formula, space group, case, theory, remark, result
tetragonal rutile O₂Sn, -, "As_O, 6.25% As doping", GGA-PBEsol, -, total spin magnetic moment of the cell 0.926 Bohr magnetons; maximum spin magnetic moment on a single atom 0.333 Bohr magnetons
(0001)-oriented AgPd₃ surface, P6₃/mmc, 4.6 Å thick layer, EAM (force field), -, E_surf 1.3 J/m2
(100)-oriented BIr surface, P4/nmm, 8.5 Å thick layer, HSE, doubtful, electronic density of states near the Fermi level (within about 0.2 eV) 0.344 states/eV per atom
ZrNiBi, Cmcm, -, rVV10, -, softest optical mode frequency at q = 0 (negative if unstable) 36.19 cm⁻¹
BaLaAl2Ge2, P-3m1, "(11-20) surface, 8.6 Å film", GGA-PBEsol, -, E_surf 0.9 J/m2
(100)-oriented AlNTi surface, I4̄m2, 6.2 Å thick layer, DFT-LDA, -, workfunction 3.6 eV
CuSb₃Ti₂, P4̄m2, "Ge_Sb (5-fold site), 1/12 substitution", r²SCAN, -, electronic density of states near the Fermi level (within about 0.4 eV) 0.653 states/eV per atom
Br₂ITl, P6₃/mmc, "Te_I, 1/8 substitution", SCAN+rVV10, -, total spin magnetic moment of the cell 1 Bohr magnetons; maximum spin magnetic moment on a single atom 0.462 Bohr magnetons
ordered Sn₀.₇₅Ge₀.₂₅S₀.₂₅Se₁.₇₅, P3m1, "Te_Se (site 7 of 7), 1/28 substitution", HSE06+D3(BJ), doubtful: it includes the strain energy of another functional's geometry, substitution energy E_sub 0.7 eV
CoGe₂Y, Cmcm, -, GGA-PBEsol, -, electronic density of states near the Fermi level (within about 0.2 eV) 0.487 states/eV per atom
Nb3O2N, P4/mmm, -, PBEsol+DMFT, -, highest long-lived on-site d-electron moment in the paramagnetic (PM) phase 0.030 Bohr magnetons; largest instantaneous d-electron local moment 1.583 Bohr magnetons; ratio of the quasiparticle effective mass to the band mass 1.093
Ca₄O₅Zn, I4, -, HISS, -, calculated min. direct gap 5.876 eV
(100)-oriented Ga₂N₇Sc₅ surface, C2/m, 9.8 Å thick layer, TASK, -, valence band maximum below the vacuum level 4.9 eV
(112̄0)-oriented C₂GaGeV₄ surface, P6̄m2, 7.3 Å thick layer, GGA-PBEsol, -, workfunction 4.0 eV
ordered Hf₁.₅Zr₀.₅Co, Pmc2₁, -, GGA-PBEsol, -, lattice parameter along the a axis 4.331 angstrom; b 7.755 angstrom; c lattice constant 6.299 angstrom; crystal density 11.69 g cm⁻³; mean nearest-neighbour distance 2.502 angstrom; shortest interatomic distance d_min 2.488 angstrom
CaNbRh2, P4/mmm, "(110) surface, 11.1 Å film", GGA-PBEsol, -, electronic density of states near the Fermi level (within about 0.2 eV) 0.773 states/eV per atom